Compound & System & Functional & Remark & Weakening of adsorption relative to the clean surface (positive if weaker) [eV] \\
\hline
MoCp(CO)2(NO) adsorbed on Mo(110) precovered with 9.1 NH per nm² & surface cell area 1.75 nm² & r2SCAN+rVV10//rev-vdW-DF2 & the same calculation in rev-vdW-DF2 missed its lab check on clean surfaces; an adsorbed state may be short-lived; it may split as it lands & 0.84 \\
RuCl₂(CO) on I-precovered Ru(0001) (4.9 I/nm²) & 1.02 nm² surface supercell & optB88-vdW//rev-vdW-DF2 & the same calculation in rev-vdW-DF2 missed its lab check on clean surfaces; an adsorbed state may be short-lived & 0.59 \\